| crystal | symmetry | case | method | remark | result |
|---|---|---|---|---|---|
| Sr2Zn5Ge3 | Cmm2 | Al substituting for Zn (next to 1 Ge and 4 Zn), 1 in 15 | HSE | - | near-Fermi-level density of states (DOS, window half-width ≈ 0.4 eV) 0.196 states/eV per atom |
| Ti2NbIn | Fm-3m | - | r²SCAN | - | near-Fermi-level density of states (DOS, window half-width ≈ 0.4 eV) 0.912 states/eV per atom |
| VFeSb | P63/mmc, hexagonal | - | HSE12s | - | near-Fermi-level density of states (DOS, window half-width ≈ 0.2 eV) 0.371 states/eV per atom; near-EF spin polarization -30.34 %; largest on-site spin moment 2.692 μB |
| Zr2IrZn | P21/m, monoclinic | - | GGA-PBEsol | - | atomic volume 18.3 Å³/atom |
| KMnCl3 | P4/mbm, tetragonal | (100)-oriented surface, 10.3 Å film | TPSS | not the ground state | E_vac − E_CBM 3.98 eV |
| KAuC2 | P4/mmm, tetragonal | (110)-oriented surface, 12.0 Å film | r²SCAN | - | E_vac − E_CBM 2.88 eV |
| MgZr6Al | P4/mmm, tetragonal | substitutional Mn impurity at the Mg site (Mn_Mg), 1 in 4 | r²SCAN | - | energy of substitution 0.02 eV |
| In2AlBSb4 | Pmm2, orthorhombic | substitutional Ga impurity at the B site (Ga_B), 1 in 4 | mBEEF | doubtful: it includes the strain energy of another functional's geometry | energy of substitution -2.19 eV |
| Pt3Al | P4/mbm | Bi substituting for Al, 1 in 8 | GGA-PBEsol | - | near-Fermi-level density of states (DOS, window half-width ≈ 0.4 eV) 0.520 states/eV per atom |
| Pt8Cu | I4/mmm, tetragonal | - | rev-vdW-DF2 | doubtful: it includes the strain energy of another functional's geometry | E_f -0.04 eV per atom |
| CrTiWN3 | P3m1 | neutral Cr-on-W antisite, 24-atom cell, from the pure elements | r²SCAN | doubtful: the cells may be in different spin or electronic states, so their differences needn't come from the stated change | E_f -1.04 eV |
| Ba3Nb2TiO9 | P-3m1 | neutral Nb vacancy, 30-atom cell | HSE | - | near-Fermi-level density of states (DOS, window half-width ≈ 0.4 eV) 0.364 states/eV per atom |
| TiTaWAl | F-43m | (110) surface, 9.0 Å film | r²SCAN | - | surface energy 2.39 J/m2 |
| Ti3VC2 | P63/mmc, hexagonal | substitutional W impurity at the vanadium site (W_V), 1 in 8 | GGA-PBEsol | - | energy of substitution -0.10 eV |
| LaIr2SnSb | P4/nmm, tetragonal | (100)-oriented surface, 8.8 Å film | MACE-MPA-0 (machine-learned potential) | - | surface energy 0.87 J/m2 |
| hexagonal WC | - | substitutional S impurity at the C site (S_C), 1 in 18 | r²SCAN | - | energy of substitution 0.82 eV |